Task: estimate the r²SCAN result for cubic Ba2LaBiO6 (space group Fm-3m, No. 225) (remark: without LO-TO splitting).
Answer: highest optical phonon frequency at Γ 695 cm^-1